First-principles data

We ran r2SCAN+rVV10 on cesium samarium cadmium telluride (CsSmCdTe3) in Cmcm, #63 (remark: without LO-TO splitting) and found that its highest optical phonon frequency at Γ is 165 1/cm.

When Li2MgSi in P-43m is calculated with r²SCAN (remark: without LO-TO splitting), the highest optical phonon frequency at Γ is 425 1/cm.

We ran r2SCAN+rVV10 on barium strontium titanium sulfide (BaSrTiS4) in P21/m, #11 (remark: has imaginary modes; without LO-TO splitting) and found that its highest optical phonon frequency at Γ is 477 1/cm.

When Ag2TaNbO6 in P4/mmm is calculated with r²SCAN (remark: has imaginary modes; without LO-TO splitting), the highest optical phonon frequency at Γ is 851 1/cm.